First-principles data

Task: estimate the DFT (PBEsol) result for the band of the bend of OH bonded to Hf and Si (one mode per cell) at the reacting site after the step O-Hf(NEtMe)(OH)2* + H2O → O-Hf(OH)3* + HNEtMe (earlier: Hf(NEtMe)4 binds at O-H and loses NEtMe as HNEtMe, then H2O replaces the grafted group's NEtMe with OH, releasing HNEtMe (twice)) on alpha-cristobalite SiO2 (101) surface carrying 4.9 × 10¹⁴ single silanols/cm² (1.6 nm² cell) (remark: not checked against measurements; the product may have lower forms; rough, from few k-points).
Answer: IIR per cell (in-plane, x + y) 330 km/mol